First-principles data

When hexagonal scandium zirconium palladium telluride Sc3Zr3PdTe2 [#189] is calculated with DFT-r2SCAN, the volume-normalised absorption cross-section of a small spherical particle in water over 400–700 nm is 16 μm²/μm³ and the volume-normalised absorption cross-section of a small spherical particle in water over 700–1350 nm is 4.2 μm²/μm³.
When antiperovskite Rb3OBr is calculated with r2SCAN+rVV10, the B/G is 1.73, the longitudinal wave speed c_L is 3.19 km/s, the shear sound velocity is 1.82 km/s, the Debye velocity is 2.03 km/s, the Debye characteristic temperature is 190 K and the minimal lattice thermal conductivity (k_min) is 0.38 W m-1 K-1.
We ran DFT-r2SCAN on YbPd(CO3)2 [P-1] and found that its resistivity–mean free path product along the worst axis is 209 ×10⁻¹⁶ Ω m² and its degree of transport spin polarisation is 100 %.
When Ti2Pt9Al [P4/mmm] is calculated with DFT-r2SCAN, the atomic volume is 14.9 Å³/atom.
We ran DFT-r2SCAN on CaGaTeO5 [C2/c] and found that its solar-weighted absorptance of an optically thick sample is 79 %, its T_vis of a 10 nm film is 97 %, its width of the energy range where the principal components of Re ε differ in sign is 1.05 eV and its average imaginary part of the interband relative permittivity (800–2500 nm) is 1.1.
When triclinic PtC10N2H10Cl2 [#2] is calculated with r2SCAN+rVV10, the conduction-band effective mass is 1.40 m0.
When Ca3IrIn [Fmmm] is calculated with DFT-r2SCAN, the rigidity modulus is 14.5 GPa, the modulus of elasticity is 39.3 GPa, the Poisson's ratio is 0.35, the mass density is 5.32 g/cm3, the bulk modulus −V(∂P/∂V) is 44.8 GPa and the universal anisotropy index (5G_V/G_R + K_V/K_R − 6) is 1.6.
When orthorhombic rhodium tin germanide Rh3Sn2Ge [#63] is calculated with DFT-r2SCAN, the density of states at the Fermi level with spin-orbit coupling is 0.36 per eV per atom.